Calculated properties

3C-GaP, gallium-site silicon complexed with hydrogen in an interstitial position, charge +1, spin 1/2, about C3v symmetry, nucleus: Ga with 4 P at 2.34 to 2.37 Å, 6.49 Å from the atom with the most spin, mean of 3 alike
functional: DD-PBE0 on HSE06 geometries
remark: this charge is never the stable one
atomic spin population (Voronoi partitioning): 0.014 electrons

amorphous ternary oxide containing indium and gallium in a mole ratio of 1 to 2, O atom (neighbours Ga at 1.88 Å (which has 4 O), Ga at 1.88 Å (5 O), In at 2.20 Å (5 O); 2.26 Å from the defect) at an O vacancy (charge +2; the missing O was bonded to 2 In and 2 Ga; nearest metals In at 2.0 Å, Ga at 2.3 Å, Ga at 2.4 Å, In at 2.5 Å and In at 3.5 Å), 1 eV broadening, energy scale calibrated to ZnO's measured peak
functional: LAK with a full core hole on r²SCAN geometries
remark: such values missed their lab check; a learned potential made the glass
X-ray absorption onset E_onset at the O K edge (0.25 Mb criterion): 532.12 eV
center of gravity of the O K-edge absorption from 528 to 548 eV: 539.01 eV
O K-edge XANES peak energy (peak 1 of 4): 534.1 eV
energy position of oxygen K-edge XANES peak 2 of 4: 535.8 eV
energy of the 3rd of 4 peaks in the O K-edge XAS spectrum: 539.0 eV
4th peak energy in O K-XANES (of 4 peaks): 546.2 eV

amorphous multicomponent oxide with In, Ga and Zn cations in a mole ratio of 5:1:6, Zn atom (bonded to 4 O; 3.45 Å from the defect) at an O vacancy with one H 2.7 Å away (charge -1; as H on metal; the missing O was bonded to 1 In and 3 Zn; the metals nearest to the vacant site are Zn at 1.6 Å, Zn at 1.8 Å, In at 2.0 Å, Zn at 2.2 Å and Zn at 3.1 Å)
functional: r2SCAN meta-GGA
remark: such values missed their lab check; a learned potential made the glass; it may ionize in a larger cell; metals trap two of the electrons, and in HSE06 such forms are almost never as stable as charge +1; the sign means little, as η is near 1
⁶⁷Zn quadrupolar coupling constant C_Q: -11.9 MHz
asymmetry parameter η of the electric field gradient tensor: 0.98

4H-SiC (P63mc) with Al on 0.781% of the C sites (3.8×10²⁰ cm⁻³), periodic array of neutral dopants, site beside 4 Si (quasi-cubic), at the undoped r2SCAN lattice, site symmetry 3m, no spin-orbit coupling
functional: TASK on r²SCAN geometries
remark: not checked against measurements; another form is close in energy, and other methods may prefer it
calculated ⟨E⟩ − E_v of the majority-spin impurity band in the bandgap: 0.97 eV
calculated offset from the valence band maximum to the bottom of the majority-spin in-gap dopant band: 0.74 eV
calculated in-gap IB maximum, E_max − E_v (majority spin): 1.17 eV
occupied fraction of the impurity-derived majority-spin gap states: 100 %
weight of the majority-spin in-gap impurity states on the Al site: 20 %
contribution of the atoms neighboring Al to the majority-spin in-gap impurity band: 29 %

monoclinic ZrO₂, oxygen-site carbon complexed with zirconium-site tantalum, charge -1, on the O site with 4 Zr at 2.15 to 2.27 Å, atom: Ta with 1 C at 1.98 Å and 6 O at 2.01 to 2.27 Å, part of the defect
functional: PBEsol ΔSCF on r²SCAN geometries
remark: such values missed their lab check, which had only other elements; the frozen core may make Ta's shifts 10 to 20% too large
Ta 4f BE shift referenced to the tantalum-on-zirconium defect with charge +1: -1.74 eV

an O vacancy near the interface of amorphous Al2O3 on amorphous SiO2, 1.2 Å into the amorphous Al2O3 from interface 2, total charge 0, reaction: the O vacancy + H2 → 2 H on its cations
functional: r2SCAN meta-GGA
remark: one path at one site in one model; the H2 is bound to the site; only H's modes are counted; not checked against measurements
ZPE(TS) − ZPE(initial state), H isotope: -0.046 eV
zero-point energy correction to the forward activation energy, with deuterium: -0.032 eV
zero-point vibrational energy correction to the reverse activation barrier, ordinary hydrogen (¹H): -0.090 eV
zero-point contribution to the barrier of the back reaction with deuterium: -0.063 eV
zero-point energy of the products minus that of the reactants, with hydrogen: 0.044 eV
change in reaction energy due to zero-point energy, deuterated: 0.031 eV

additional tin atom in the amorphous W₅₀Si₂₀N₃₀ matrix, relaxed from the largest voids, mean over sites
functional: PBEsol on r²SCAN geometries
remark: not checked against measurements; a learned potential made the glass
E_sol vs. bulk Sn: 1.36 eV

amorphous Ga-Zn oxide (Ga:Zn = 5:1), O atom (bonded to 2 Ga and 1 Zn at 1.82 to 2.20 Å), defect-free, quenched sample 4
functional: HSE06 on r²SCAN geometries
remark: such values missed their lab check; a learned potential made the glass
C_Q (e²qQ/h) of ¹⁷O: 4.36 MHz

pristine Au(111), ordered monolayer of the phosphonic acid C11H26NO3P (R-PO(OH)2 → RPO3H* + ½ H2, R = 11-aminoundecyl), 4.58 molecules per nm², 1 per cell
functional: rev-vdW-DF2
remark: not checked against measurements; without the herringbone reconstruction
energy change per molecule on reaction of the gas with the uncoated surface (negative if energy is released): -1.40 eV
area-normalised energy of reaction between the uncoated substrate and the vapour (negative when exothermic): -6.4 eV/nm²
work function of the bare surface: 5.44 eV

aqueous conversion of [NiF(H2O)5]²⁺ (octahedral, doublet) to [Ni(HF)(OH)(H2O)4]²⁺ (octahedral, quartet), balanced by liquid water
functional: ωB97M-V/SMD//B3LYP-D4 with no outer waters
remark: not checked against measurements
standard free energy change ΔG° at 25 °C: 7.1 kJ mol⁻¹

substrate-free alpha-Al₂O₃ film (R-3c corundum) with (0001) orientation and 7 layers of cations, indexed on a 4.8 × 4.8 × 13.0 Å cell, 2×2 cell, bare, doped with 1 Ga for Al per 78 Å² cell, dopants in the second cation layer
functional: r²SCAN on r²SCAN+rVV10 geometries
remark: the same calculation in r2SCAN+rVV10 missed its lab check
E(Ga at site) − E(Ga at mid-film), negative if favorable: 0.019 eV per Ga

Ru2Al3 (I4/mmm), Ti migration by the vacancy mechanism, on Al's site, paired with a vacancy of Al, rich limits set by the pure elements or spontaneous vacancies, ignoring other compounds
functional: RPBE on r²SCAN geometries
remark: the same calculation in r2SCAN missed its lab check; a lower, disordered structure isn't counted; an upper bound; diffusion in real samples may be far faster
activation energy of diffusion with equilibrium vacancies, Ru-rich: 2.63 eV
activation energy of diffusion with equilibrium vacancies, Al-rich: 3.75 eV

W_HfV_S defect pair in a free-standing 1T-HfS₂ monolayer
functional: dielectric-dependent range-separated hybrid r²SCAN
remark: a further charge may be stable
thermodynamically stable charge state with the Fermi level at mid-gap: 1 e
q_max (stable charge states): 2 e
most negative stable charge state: -1 e

β-Si₃N₄ (P6₃/m), silicon-site rhenium, charge 0, spin 1/2, about Cs symmetry, nucleus: N with 2 Si at 1.70 to 1.72 Å and 1 Re at 1.89 Å, 1.89 Å from the atom with the most spin
functional: PBEsol on HSE06 geometries
¹⁴N isotropic hyperfine coupling constant: -1.72 MHz
¹⁴N anisotropic hyperfine constant b (A∥ = a + 2b): 0.23 MHz
¹⁴N nuclear quadrupole coupling constant: 0.72 MHz
atomic spin population (Voronoi partitioning): 0.005 electrons

TaP (I41md), free-standing 1.14 nm thick (001) film, 8 atomic layers, unlike faces with the top one Ta-terminated, with 9 Cl atoms/nm² adsorbed in an ordered layer on the top face, 300 K, current along the more conductive in-plane <100> axis, by projection on atomic spheres
functional: r2SCAN meta-GGA
fraction of the ballistic conductance carried by layer 6 from the top (P): 1.9 %
fraction of the ballistic conductance carried by layer 7 from the top (Ta): 12.3 %
fraction of the ballistic conductance carried by layer 8 from the top (P): 8.6 %

adsorbate-free wurtzite-type ZnO(10-10), O atom (in CHO2; bonded to C, and to Zn of the surface; one of 2 alike) of reacted HCOOH (split into CHO2 (on Zn) and H (on O)), coverage 0.75 per nm²
functional: r²SCAN on r²SCAN+rVV10 geometries
remark: other products may be lower
ground-state q_Bader(O): -1.22 e
QTAIM charge of O in the presence of the core hole, including the hole's charge: -0.71 e
number of electrons gained by the adsorbate on core-hole formation from Bader analysis, which overestimates the charge transfer: 0.21
range (max − min) of O 1s shifts over like atoms in the initial-state approximation: 0.10 eV

Ga₂O₃ with an amorphous structure, O atom (neighbours Ga at 1.81 Å (which has 4 O), Ga at 1.94 Å (6 O), Ga at 2.00 Å (6 O)), defect-free, quenched sample 5, 1 eV broadening, energy scale calibrated to ZnO's measured peak
functional: r²SCAN with a full core hole
remark: not checked against measurements; a learned potential made the glass
oxygen K-edge photoabsorption cross section at peak 1 of 3: 0.89 Mb
maximum cross-section σ_max of O K-edge absorption peak 2 of 3: 1.12 Mb
O K-edge absorption cross section at the 3rd of 3 peaks: 0.44 Mb

single C atom adsorbed on monolayer MoSe₂
functional: DFT (PBEsol)
remark: not checked against measurements; the adatom is metastable, as it's lower once it enters or rearranges the surface
adatom adsorption energy, E_ads = E(slab+atom) − E(slab) − E(atom): -4.639 eV

coherently strained Si₀.₅Ge₀.₅ on (001) silicon, Ge atom (bonded to 3 Si at 2.40 to 2.54 Å; 2.1 Å from the defect's centre; 2.1 Å into the Si0.5Ge0.5 from the interface) at a Si vacancy (charge 0; 0.7 Å into the Si0.5Ge0.5 from the interface) in a stack
functional: HSE06 hybrid DFT
remark: one small model of the interface
net charge on Ge from ground-state IAO population analysis: -0.08 e

amorphous ternary oxide containing gallium and zinc in a mole ratio of 1 to 1, O atom (bonded to 2 Ga and 2 Zn; 2.84 Å from the defect) at an O vacancy (charge 0; the missing O was bonded to 1 Ga and 2 Zn; nearest metals Ga at 1.5 Å, Zn at 1.6 Å, Zn at 1.8 Å, Zn at 2.9 Å and Zn at 3.8 Å)
functional: HSE06 on r²SCAN geometries
remark: such values missed their lab check; a learned potential made the glass
C_Q (e²qQ/h) of ¹⁷O: 3.06 MHz

gaseous Hg2I4 in the saturated vapor over solid HgI2, layered structure, space group P42/nmc, 2 formula units per primitive cell
functional: r²SCAN-D4//rev-vdW-DF2
remark: the same calculation in rev-vdW-DF2 missed its lab check on differences between like compounds; melting and decomposition are ignored; the volume may be wrong, to judge by measurements
mole fraction in the saturated vapor at a total pressure of 1 Torr: 9e-05

gas-phase formation of W(NH₂)₄F₂ and HF from W(NH₂)₃F₃ and NH₃ by protonolysis
functional: CCSD(T)//ωB97X-D3(BJ)
remark: the same calculation in ωB97M-V missed its lab check on activation energies; its basis overbinds saddles with such heavy atoms, so the barrier is probably too low
enthalpy of activation at 298 K (singlet pathway, from separated reactants): 84.6 kJ mol⁻¹

barrier-top configuration for H diffusion into stepped Rh(211), the most weakly bound atom of an adsorbed layer of 15.5 H atoms/nm² (11 per cell), with the others left on the surface, between its most stable site on the surface and that up to 2.15 Å deep
functional: rev-vdW-DF2
vertical position of H above the clean surface's outermost atoms: -1.33 Å
d_min(H–Rh): 1.68 Å
distance from H to its nearest H neighbor in the adlayer: 2.95 Å
Bader effective charge of H: -0.12 e

polar orthorhombic HfO₂ (Pca2₁), oxygen-site fluorine complexed with hafnium-site yttrium, charge -1, spin 1/2, on the O site with 3 Hf at a mean 2.10 Å, about C1 symmetry, nucleus: Hf with 7 O at 2.06 to 2.25 Å, 3.15 Å from the atom with the most spin
functional: DD-PBE0 on HSE06 geometries
remark: hardly checked against measurements for such a metal; this charge is never the stable one; the electron may be partly the host's own; the orbital term is left out, and may be large; the isotropic part lacks core polarization
isotropic hyperfine coupling constant of ¹⁷⁷Hf: -1.67 MHz
dipolar ¹⁷⁷Hf hyperfine coupling constant T (A∥ = a_iso + 2T): 8.52 MHz